{"compound": "Y5CSe4", "space_group": "I4/m", "method": "r²SCAN", "16 component of the elastic stiffness tensor in Voigt notation [GPa]": 14.4}
{"compound": "ordered CaIn0.75Ga0.25", "space_group": "P4/mmm", "method": "r²SCAN", "distance between the nearest calcium and gallium atoms [Å]": 3.20, "distance between the nearest calcium and indium atoms [Å]": 3.31}
{"compound": "CaAu3Si2", "space_group": "C2/m", "method": "r²SCAN", "CIELAB lightness L*": 78, "redness (a*)": 1, "CIELAB b*": 5, "CIELAB chroma": 5}
{"compound": "Mg17MnAl11", "space_group": "Cm", "method": "r²SCAN", "cell volume per atom [Å3/atom]": 20}
{"compound": "CaNi4Sn2", "space_group": "I4/mcm", "method": "r²SCAN", "DOS at EF [per eV per atom]": 0.57}
{"compound": "RbMg2Cd2Sb3", "space_group": "Pmmm", "system": "Mössbauer hyperfine parameters of 121Sb", "method": "r2SCAN+rVV10", "site-averaged isomer shift δIS (rel. to InSb) [mm/s]": 0.39}
{"compound": "C8H8BrNO2", "space_group": "P21", "method": "HSE", "computed band-gap energy [eV]": 3.4}
{"compound": "Ba3AgSn", "space_group": "P21/m", "method": "r²SCAN", "net magnetic moment μ [Bohr magnetons per atom]": 0.0}
{"compound": "SrAg5In7", "space_group": "Imm2", "method": "r²SCAN", "ε2 at 0.5 eV excluding the intraband (Drude) term": 116, "ε2 at 0.75 eV excluding the intraband (Drude) term": 88, "ε2 at 1 eV excluding the intraband (Drude) term": 69, "ε2 at 1.25 eV excluding the intraband (Drude) term": 51, "ε2 at 1.5 eV excluding the intraband (Drude) term": 43, "ε2 at 2 eV excluding the intraband (Drude) term": 22}
{"compound": "Rb7K5O6", "space_group": "Amm2", "method": "r2SCAN + SOC", "energy separation of the spin-split valence bands [meV]": 0.00, "CB spin splitting [meV]": 0.00}
{"compound": "FeGa2Se4", "space_group": "P-42m", "method": "r²SCAN", "spacing between the uppermost valence band and the next one of like spin [eV]": 0.76}
{"compound": "Y2Ga2Al3", "space_group": "C2/m", "method": "r²SCAN", "R at λ = 450 nm [%]": 57, "R at λ = 550 nm [%]": 58, "R at λ = 633 nm [%]": 58, "R at λ = 650 nm [%]": 58}
{"compound": "Ni2HfSb", "space_group": "P63/mmc", "method": "r²SCAN", "ε′(633 nm)": 11, "dielectric loss factor ε″ at 633 nm wavelength": 17}
{"compound": "Ba4N2HI", "space_group": "R-3m", "method": "HSE", "computed Eg^dir [eV]": 2.01, "computed energy gap including spin-orbit interaction [eV]": 1.94, "computed minimum direct band gap with spin-orbit coupling [eV]": 2.00}
{"compound": "KZn2(BO3)Cl2", "space_group": "R32", "method": "r²SCAN", "number of 2p electrons per oxygen atom in filled states": 5.2, "DOS-weighted average of E − E_VBM over occupied O 2p states [eV]": -3.07, "number of 3p electrons per chlorine atom in filled states": 5.7, "DOS-weighted average of E − E_VBM over occupied Cl 3p states [eV]": -1.40}
{"compound": "Sr6Pd3Au", "space_group": "P21/m", "method": "r²SCAN", "cell volume per atom [Å3/atom]": 34}
{"compound": "CrMn2Zn", "space_group": "P4/mmm", "method": "r²SCAN", "magnetization [T]": 0.88, "spin polarization at the Fermi level [%]": -15}
{"compound": "Y2NbNi9", "space_group": "P4/mmm", "method": "r²SCAN", "ε2 at 3 eV excluding the intraband (Drude) term": 24, "ε2 at 5 eV excluding the intraband (Drude) term": 6.5}
{"compound": "Y5CuAl4", "space_group": "P4/mmm", "method": "r²SCAN", "average volume of yttrium atoms by Bader partitioning [Å^3]": 17.5, "average volume of copper atoms by Bader partitioning [Å^3]": 25.4, "average volume of aluminum atoms by Bader partitioning [Å^3]": 29.1}
{"compound": "C12H7Cl2NO6", "space_group": "Pc", "method": "r2SCAN + SOC", "energy separation of the spin-split valence bands [meV]": 0.00, "CB spin splitting [meV]": 0.00}
{"compound": "RbMn3O6", "space_group": "C2/m", "method": "r2SCAN + SOC", "magnetocrystalline anisotropy coefficient [MJ/m³]": 0.75, "magnetic anisotropy energy (MAE) [meV per magnetic atom]": 0.23}
{"compound": "Y3Ru2Tl", "space_group": "P4/mmm", "method": "r²SCAN", "average volume of yttrium atoms by Bader partitioning [Å^3]": 15.6, "average volume of ruthenium atoms by Bader partitioning [Å^3]": 26.7, "average volume of thallium atoms by Bader partitioning [Å^3]": 32.7}
{"compound": "Ba2PaO3N", "space_group": "Immm", "method": "r2SCAN shifted to the HSE06 gap", "real part of the refractive index for E ∥ a at 589 nm": 2.28, "refractive index along the b axis at 589 nm": 2.09, "refractive index for 589 nm light polarised parallel to the c-axis": 2.14}
{"compound": "Cs5SbO4F2", "space_group": "Amm2", "method": "r2SCAN+rVV10 shifted to the HSE06 gap", "n(0)": 1.65, "high-frequency dielectric constant": 2.71, "refractive index at 589 nm": 1.67, "Δn (long-wavelength limit)": 0.006, "optical birefringence at 589 nm": 0.007, "Abbe value": 42}